DFT results

The N-S pair (Nᵢ–S_{Si}) in diamond cubic silicon (#227) (Cs geometry, charge q = +1) was studied in HSE06 at r2SCAN's lattice, where its mean distance from N to 3 Si neighbours (for the defect's N, 64-site cell, one k-point) equals 1.728 Å and its mean distance from S to 3 Si neighbours (for the defect's S, 64-site cell, one k-point) equals 2.314 Å.